{"formula": "gamma-Ge3N4", "case": "Ge self-interstitial (Ge_{i}), in equilibrium with the phases into which the crystal would decompose", "xc": "r2SCAN with HSE06 band edges", "remark": "further charges may be stable", "formation energy at the VBM for charge state +4 [eV]": 0.23, "formation energy at the VBM for charge state +3 [eV]": 2.39, "formation energy at the VBM for charge state +2 [eV]": 3.08}
{"formula": "C20H14N2O2", "sg": "P-1", "case": "F on O's site, site 2i at 0.41 0.47 0.73, in equilibrium with the phases into which the crystal would decompose", "xc": "r2SCAN+rVV10 with HSE06 band edges", "remark": "further charges may be stable", "formation energy at the VBM for charge state +1 [eV]": 0.28}
{"formula": "Hf3O3N2", "sg": "#8", "case": "missing O atom (v_{O}), site 2a at 0.91 0 0.82, in the growth that favours it most", "xc": "r2SCAN with HSE06 band edges", "formation energy at the VBM for charge state +2 [eV]": -2.48, "formation energy at the VBM for charge state +1 [eV]": -0.45, "formation energy at the VBM for charge state 0 [eV]": 2.14, "formation energy at the VBM for charge state -1 [eV]": 6.03, "formation energy at the VBM for charge state -2 [eV]": 10.21}
{"formula": "WLa6O12", "sg": "#148", "case": "W self-interstitial (W_{i}), in the growth that favours it most", "xc": "r2SCAN with HSE06 band edges", "remark": "further charges may be stable", "formation energy at the VBM for charge state +6 [eV]": -14.21, "formation energy at the VBM for charge state +5 [eV]": -11.77, "formation energy at the VBM for charge state +4 [eV]": -9.21, "formation energy at the VBM for charge state +3 [eV]": -6.04, "formation energy at the VBM for charge state +2 [eV]": -2.73, "formation energy at the VBM for charge state +1 [eV]": 0.69}